Computed values

[r2SCAN] BaPbHf2O6 (space group P4/mmm): effective mass of electrons = 0.81 mₑ
[PBE] CaInCo2Al8 (space group Cmmm, orthorhombic): atomic volume = 18.3 Å³ per atom
[r2SCAN] AlBN2 (space group R3m): a = 2.852 Å, cell length c = 13.97 Å, density = 3.332 g/cm3, average distance from each atom to its closest neighbor = 1.642 Å
[PBE] ordered Mg0.5Zn0.5HF (space group Cmmm, orthorhombic): effective mass of electrons = 0.44 mₑ
[r2SCAN] In2Ga2AlN5 (space group I-4m2) (remark: doubtful: it includes the strain energy of another functional's geometry): relative energy vs. Imm2 ordering = 2.519 meV per atom
[LDA] Sc2CuS3Se (space group P-6m2, hexagonal), -0.75% uniaxial deformation along [11-20]: atomic volume = 20.0 Å³ per atom
[PBE] CoPtGeSi (space group Pmm2): DOS near E_F (about ±0.2 eV) = 0.585 states/eV per atom, average Fermi velocity = 2.981 10⁵ m/s
[HSE06] YAl5N6 (space group P2/m, monoclinic): calculated E_g^dir = 3.137 eV
[GFN1-xTB (tight binding)] ordered MoS0.75SeTe0.25 (space group Cm, monoclinic), +0.8% uniaxial deformation along [010]: harmonic average of the effective mass of holes over crystal directions = 2.272 mₑ
[PBE] GdCuZn (space group Imm2, orthorhombic): DOS near E_F (about ±0.2 eV) = 0.857 states/eV per atom, spin polarization ratio near the Fermi energy = 2.95 %, maximum local spin moment = 6.839 Bohr magnetons
[PBE] ScGaMgO4 (space group R3m): a = 3.333 Å, cell length c = 25.33 Å, density = 4.149 g/cm3, average distance from each atom to its closest neighbor = 1.991 Å, minimum first-shell distance around O = 1.925 Å, longest O–X distance (X = first-shell neighbor) = 2.181 Å
[PET-OMat-S (machine-learned potential)] RuMoN2 (space group R-3m, rhombohedral): polycrystalline shear modulus in the Voigt-Reuss-Hill approximation = 99.75 GPa, VRH-averaged elastic modulus E = 269.4 GPa, single-crystal elastic constant C11 = 449.5 GPa, single-crystal elastic constant C12 = 330.4 GPa, single-crystal elastic constant C13 = 183.8 GPa, single-crystal elastic constant C33 = 431.8 GPa